| crystal | symmetry | theory | result |
|---|---|---|---|
| Y4BiSe2 | Cmcm | r²SCAN+rVV10 | shortest Y–Se bond length 2.76 angstrom; shortest Y–Bi bond length 3.10 angstrom |
| Ba2CuO2Br | R-3m | r²SCAN+rVV10 | Bader partial charge averaged over Ba sites 1.52 e; Bader partial charge averaged over Cu sites 0.42 e; Bader partial charge averaged over O sites -1.33 e; Bader partial charge averaged over Br sites -0.80 e |